According to LDA, an Au substitutional on Pt in TiTaPtAl3 (space group Amm2, no. 38) (substitution level 1/6) has an average DOS within approximately ±0.4 eV of the Fermi level of 0.476 states/eV per atom. According to LDA, neutral Sb on the Zr site (14-fold site) in Zr6IrSb2 (space group P31m, no. 157) (supercell size: 27 atoms) has an average DOS within approximately ±0.4 eV of the Fermi level of 0.766 states/eV per atom. According to r2SCAN, ZrRuIrRh (space group Pmmm, no. 47) has an average DOS within approximately ±0.4 eV of the Fermi level of 0.921 states/eV per atom and a ΔH_mix relative to ZrRuIr2 (P4/mmm) and ZrRuRh2 (P4/mmm) of -3.829 meV atom⁻¹. At the rev-vdW-DF2 level, Ba4PdCuZn2 (space group P-6m2) shows an average DOS within approximately ±0.4 eV of the Fermi level of 0.817 states/eV per atom. According to r2SCAN+rVV10, neutral Fe on the Al site in MnFeAl2 (space group Fm-3m, no. 225) (supercell size: 32 atoms) has an average DOS within approximately ±0.4 eV of the Fermi level of 0.618 states/eV per atom, a spin polarisation near the Fermi level of -44.07 % and a largest atomic spin magnetic moment of 3.432 μ_B. According to HSE06, a Sc substitutional on Zr in ZrPdAg (space group P4/nmm, no. 129) (substitution level 1/8) has an average DOS within approximately ±0.4 eV of the Fermi level of 0.543 states/eV per atom. At the PBEsol level, a neutral Ag vacancy in ZrPd2Ag (space group P4/mmm, no. 123) (supercell size: 32 atoms) shows an average DOS within approximately ±0.4 eV of the Fermi level of 0.443 states/eV per atom. At the WC level, Ti3HfCN3 (space group Amm2, no. 38) shows an average DOS within approximately ±0.4 eV of the Fermi level of 0.356 states/eV per atom. According to r2SCAN+D3(BJ), a neutral N vacancy in Ti4Si2CN (space group P-3m1, no. 164) (supercell size: 32 atoms) has an average DOS within approximately ±0.4 eV of the Fermi level of 0.447 states/eV per atom. At the HSE06 level, neutral Nb on the W site (site 3 of 3) in NbW3S3Se5 (space group P3m1, no. 156) (supercell size: 36 atoms) shows an average DOS within approximately ±0.4 eV of the Fermi level of 0.283 states/eV per atom. At the r2SCAN+rVV10 level, Ni substituting for Ir in ZrIrP (space group P31m) (1 in 9) shows an average DOS within approximately ±0.4 eV of the Fermi level of 0.472 states/eV per atom. At the r2SCAN level, Mo3Sb (space group Pm-3n, no. 223) shows an average DOS within approximately ±0.4 eV of the Fermi level of 0.655 states/eV per atom, an arithmetic mean of the Voigt and Reuss shear moduli of 103.9 GPa, an isotropic Young's modulus in the Voigt–Reuss–Hill (VRH) scheme of 271.8 GPa, an elastic stiffness c11 of 413.1 GPa, an elastic stiffness c12 of 147.5 GPa and an elastic stiffness c44 of 88.11 GPa. According to HSE06, a neutral Pt vacancy in Zr6PtPd (space group Pm-3, no. 200) (supercell size: 32 atoms) has an average DOS within approximately ±0.4 eV of the Fermi level of 0.864 states/eV per atom. According to PBEsol, Cu3SbTeSe3 (space group Cm, no. 8) has an average DOS within approximately ±0.4 eV of the Fermi level of 0.408 states/eV per atom and a ΔH_mix relative to Cu3SbSe4 (I-42m) and Cu3SbTe4 (I-42m) of 7.616 meV atom⁻¹. According to PBEsol, Nb substituting for Ti in TiPt7 (space group C2/m) (1 in 4) has an average DOS within approximately ±0.4 eV of the Fermi level of 0.834 states/eV per atom. At the r2SCAN level, a Si substitutional on Al (6-fold site) in Y3Pd2Al7 (space group R-3m, no. 166) (x_Si = 3.57%) shows an average DOS within approximately ±0.4 eV of the Fermi level of 0.444 states/eV per atom. According to HSE06, PtPdNi2Si2 (space group P4mm, no. 99) has an average DOS within approximately ±0.4 eV of the Fermi level of 0.107 states/eV per atom. At the PBEsol level, Ag substituting for Ni in YRh2NiB (space group P2/m) (1 in 6) shows an average DOS within approximately ±0.4 eV of the Fermi level of 0.299 states/eV per atom. At the optPBE-vdW level, BaCaIr2O8 (space group C2) shows an average DOS within approximately ±0.4 eV of the Fermi level of 0.599 states/eV per atom, a spin polarisation near the Fermi level of 42.73 % and a largest atomic spin magnetic moment of 0.496 μ_B. According to r2SCAN+rVV10, a neutral O interstitial in SrNi4SbAs2 (space group P4/mmm) (32-atom cell) has an average DOS within approximately ±0.4 eV of the Fermi level of 0.671 states/eV per atom. At the HSE06 level, WPd6Zn (space group P4/mmm) shows an average DOS within approximately ±0.4 eV of the Fermi level of 0.273 states/eV per atom. According to PBEsol, a Mn substitutional on Rh (site 1 of 2) in Rh3Co13 (space group P-6m2, no. 187) (substitution level 1/9) has an average DOS within approximately ±0.4 eV of the Fermi level of 1.210 states/eV per atom, a spin polarisation near the Fermi level of -29.35 %, a cell spin magnetic moment of 71.74 μ_B and a largest atomic spin magnetic moment of 2.733 μ_B. According to BEEF-vdW, a Zn substitutional on Al (site 1 of 4) in Co5Cu2Al7 (space group P4/mmm, no. 123) (x_Zn = 7.14%) has an average DOS within approximately ±0.4 eV of the Fermi level of 0.412 states/eV per atom. According to AM05, Mg3Rh2PdIn3 (space group P-62m, no. 189) has an average DOS within approximately ±0.4 eV of the Fermi level of 0.451 states/eV per atom. At the r2SCAN+SOC level, YPt6Ga (space group P4/mmm, no. 123) shows an average DOS within approximately ±0.4 eV of the Fermi level of 0.589 states/eV per atom. At the PBEsol level, a Zr substitutional on Mg in AlB2-type magnesium diboride (x_Zr = 6.25%) shows an average DOS within approximately ±0.4 eV of the Fermi level of 0.211 states/eV per atom. At the HSE06 level, neutral interstitial Pt in Y3PtAl3Ge2 (space group P-62m, no. 189) (supercell size: 27 atoms) shows an average DOS within approximately ±0.4 eV of the Fermi level of 0.307 states/eV per atom. At the mTASK level, a Ga substitutional on Al in ordered W1.5Mo1.5Al (space group R32, no. 155) (substitution level 1/8) shows an average DOS within approximately ±0.4 eV of the Fermi level of 0.357 states/eV per atom. According to PBEsol, Zr2CrIr2CuAl2 (space group P-4m2, no. 115) has an average DOS within approximately ±0.4 eV of the Fermi level of 0.503 states/eV per atom, a spin polarisation near the Fermi level of -35.00 % and a largest atomic spin magnetic moment of 1.779 μ_B. At the r2SCAN level, a neutral Au vacancy (next to 12 Au) in Au4Ag (space group I4/mmm) (25-atom cell) shows an average DOS within approximately ±0.4 eV of the Fermi level of 0.254 states/eV per atom. At the rVV10 level, a Li substitutional on Ti in ordered Zr0.5Ti0.5Se2 (space group P2/m, no. 10) (substitution level 1/4) shows an average DOS within approximately ±0.4 eV of the Fermi level of 0.446 states/eV per atom. At the PBEsol level, Mo3Zn (space group Pm-3n, no. 223) shows an average DOS within approximately ±0.4 eV of the Fermi level of 0.705 states/eV per atom.